DFT results

* orthorhombic Ti2Mo5Co [Pmmm, #47], +3% uniaxial deformation along [100], cell otherwise fixed: DFT (r2SCAN) DOS near E_F (about ±0.2 eV) 0.721 states/eV per atom, spin polarization around the Fermi energy 16.13 %, maximum spin magnetic moment on a single atom 1.581 Bohr magnetons, strain energy per atom 14.34 meV/atom, applied uniaxial stress (σ > 0 for tension) 9.885 GPa
* monoclinic IrAu5 [C2/m, #12]: DFT-PBEsol DOS near E_F (about ±0.2 eV) 0.607 states/eV per atom, spin polarization around the Fermi energy -6.38 %, maximum spin magnetic moment on a single atom 0.333 Bohr magnetons
* Ta [Im-3m]: hybrid DFT (HSE06) DOS near E_F (about ±0.2 eV) 1.111 states/eV per atom, ⟨v_F⟩ 6.792 10⁵ m/s
* cubic IrPt [Pm-3m, #221]: hybrid DFT (HSE06) DOS near E_F (about ±0.2 eV) 0.799 states/eV per atom, ⟨v_F⟩ 7.710 10⁵ m/s